HSE06 hybrid DFT run on sapphire (Al₂O₃), Nᵢ defect, charge 0, spin 1/2, about C1 symmetry, nucleus: N with 1 O at 1.31 Å and 3 Al at 1.87 to 2.04 Å, part of the defect and with the most spin finished: ¹⁴N isotropic hyperfine coupling constant = 14.0 MHz, dipolar hyperfine coupling T of ¹⁴N (A∥ = A_iso + 2T) = 27.2 MHz, ¹⁴N nuclear quadrupole coupling constant = -6.00 MHz, quadrupole asymmetry parameter = 0.64, site spin magnetisation (Voronoi-cell integration) = 0.479 electrons, integrated s spin density inside the atomic PAW sphere = 0.011 electrons
rev-vdW-DF2 run on SiN(CH₃)₂_ads + H_ads → HN(CH₃)₂_ads + Si_ads on nickel-terminated δ-Ni₂Si(100) (lattice constants b < a < c) (remark: not checked against measurements; the surface itself rearranges) finished: reaction energy with each species adsorbed separately = -0.23 eV
CCSD(T)//ωB97X-D3(BJ) run on the gas-phase dissociative electron attachment e⁻ + CrO2(OH)2 → CrO(OH)2 + O⁻ (remark: not checked against measurements; some of this molecule's thresholds have a large triples correction) finished: thermodynamic threshold energy at 0 K = 3.46 eV
transition-state theory on ωB97M-V//r2SCAN+rVV10 run on hydroxylated wurtzite ZnO(0001), with 5.6 bridging OH per nm², reaction O-ZnEt* + H2O → O-Zn(OH)* + C2H6 (co-reactant's ligand exchange; following O-H* + ZnEt2 → O-ZnEt* + C2H6; the grafted Zn is bonded to one O and one OH of the surface), 1.08 nm² cell (remark: r2SCAN+rVV10 missed its lab check on barriers; the barrier may be largely the molecule's release from another site; the polar slab has an unscreened field) finished: log10 of the reaction rate per free site in s⁻¹ from the gas at 1 Torr and 200 °C = 0.1, log10 of the reaction rate per free site in s⁻¹ from the gas at 1 Torr and 300 °C = 0.2, log10 of the reaction rate per free site in s⁻¹ from the gas at 1 Torr and 400 °C = 0.2, log10 of the rate constant in s⁻¹ from the adsorbed state at 100 °C = -2.2, log10 of the rate constant in s⁻¹ from the adsorbed state at 200 °C = 0.9, log10 of the rate constant in s⁻¹ from the adsorbed state at 300 °C = 2.9
r2SCAN ΔSCF on r2SCAN+rVV10 geometries run on α-cristobalite SiO₂ (101) with silanol number α_OH = 4.9 nm⁻² (single silanols), N atom (in C2H8NSi; bonded to 2 C and Si; accepting an H bond from O) of the adsorbed product of the step O-SiH(NMe2)2* → O-SiH2(NMe2)* + MeN=CH2 (earlier: SiH(NMe2)3 binds at O-H and loses NMe2 as HNMe2), coverage 0.61 per nm² (remark: its lab check passed, but had no case like this; the product may have lower forms) finished: N 1s core-level binding energy (CLBE, from the surface's pre-adsorption vacuum level, aligned to one measured peak) = 404.81 eV
DFT-LDA run on HfO₂, polar orthorhombic Pca21 structure, O sublattice 6.25% vacant with no charge compensation, stress-free, Hf32O60 cell, uniform polarization reversal with oxygen crossing the cation planes, through Pbcm (remark: the same calculation in r2SCAN+rVV10 missed its lab check; real films switch at far lower fields) finished: E_c,int from the path's maximum slope, forward direction = 12.2 MV/cm, intrinsic coercive field from the maximum slope of the switching path, backward = 12.2 MV/cm
ωB97M-V//ωB97X-D3(BJ) run on gaseous TaCl5(NH3), name: amminepentachlorotantalum finished: chlorine 3p content of the orbital vacated by vertical electron removal = 100 %, r_rms of the orbital vacated on vertical ionisation = 2.5 Å
RPBE//r2SCAN+rVV10 run on H-passivated GaN(0001), except at the reaction site, reaction NH3(g) + C2H5* → NH2* + C2H6(g) (exchange with a surface group; the molecule's H atom bonds to the surface group's C atom, and the rest of the molecule stays on the surface) at a surface Ga atom, H on three top atoms in four, a neighbouring Ga bears H, 1.05 nm² cell (remark: not checked against measurements) finished: activation energy from the adsorbed state = 1.83 eV, ΔE‡ measured from the infinitely separated reactants = 0.67 eV, reverse barrier from the adsorbed products = 1.27 eV
HSE06-D3(BJ)//r2SCAN+rVV10 run on m-ZrO₂(-111) hydroxylated with 4.5 bridging OH nm⁻², tricarbonyl(trimethylenemethane)ruthenium adsorbed on a full inhibitor layer of trimethoxy(propyl)silane (bound by Si(nPr)(OMe)3 + H* → SiC5H13O2* + CH4O; 2.3 per nm²), less one molecule per cell,, 1.33 nm² cell (remark: not checked against measurements) finished: molecular adsorption energy (negative if bound) = -1.17 eV
RPBE//rev-vdW-DF2 run on SiO on the (0001) surface of ruthenium (remark: the same calculation in rev-vdW-DF2 missed its lab check on binding energies) finished: ΔG_ads (harmonic approximation, 200 °C, 10 Pa) = -0.92 eV, ΔG_ads (harmonic approximation, 300 °C, 10 Pa) = -0.68 eV, ΔG_ads (harmonic approximation, 400 °C, 10 Pa) = -0.44 eV
RPBE run on isolated Ir(ads) on biaxially strained Mo(110) (ε = −1.5%, compressive) (remark: the same calculation in r2SCAN+rVV10 missed its lab check on metal adatoms) finished: E_b of the adatom relative to the free atom (negative = bound) = -6.682 eV
r2SCAN on r2SCAN+rVV10 geometries run on isolated slab with 8 metal-atom layers built from bulk ferroelectric Pca21 Hf₀.₅Zr₀.₅O₂ in the (111) orientation, polar axis c, Hf and Zr in alternate planes, with 1 × (OH⁻ added on the positive face and H⁺ added on the negative face) per 45 Å² cell (remark: not checked against measurements; sensitive to the arrangement of H) finished: vacuum level (VL) offset of the +P face with respect to the −P face = 0.80 eV